formula	symmetry	case	functional	theoretical direct band gap [eV]	strain energy E_s [meV/atom]	average in-plane stress (σ_xx + σ_yy)/2 (tensile > 0) [GPa]
rhombohedral C2InKO6	No. 148	+0.8% biaxial strain in the (0001) plane	HSE06	5.905	0.647	0.977